1. monoclinic HfO2 (P21/c, No. 14), Fe in an interstitial position, charge +1, spin 3/2, about Ci symmetry, nucleus: Hf with 7 O at 2.08 to 2.26 Å and 1 Fe at 2.48 Å, 2.48 Å from the atom with the most spin, mean of 2 alike: r²SCAN on HSE06 geometries (remark: hardly checked against measurements for such a metal; the isotropic part lacks core polarization) isotropic hyperfine coupling constant of ¹⁷⁷Hf -4.97 MHz, axial part (A∥ − A_iso)/2 of the ¹⁷⁷Hf hyperfine tensor -0.39 MHz